DFT-PBEsol run on α-cristobalite SiO2(101) with 4.9 single silanols per nm², band of the Hf-O stretch of OH bonded to Hf (one mode per cell) at the reacting site after the step O-Hf(NEtMe)(OH)2* + H2O → O-Hf(OH)3* + HNEtMe (earlier: Hf(NEtMe)4 binds at O-H and loses NEtMe as HNEtMe, then H2O replaces the grafted group's NEtMe with OH, releasing HNEtMe (twice)), 1.6 nm² cell (remark: such values missed their lab check in r2SCAN+rVV10; the product may have lower forms) finished: harmonic wavenumber = 693 cm-1